Computed values

When a Dy₂RuB₆(010) slab (Pbam) (B termination above B, B, DyB, Dy and Ru) is calculated with r2SCAN meta-GGA, the vacuum work function is 4.62 eV.
When a 1:2 ordered perovskite barium calcium niobate(10-10) slab (half a layer of BaCaO termination above 2 O) is calculated with r2SCAN meta-GGA, the specific surface energy is 1.07 J/m2.